Compound & Symmetry & Case & Theory & Remark & ω$_{max}$(Γ) [cm⁻¹] \\
\hline
MgZnW$_{2}$O$_{8}$ & P2, no. 3 & +1% biaxial strain in the (001) plane & DFT-PBE & without LO-TO splitting & 866 \\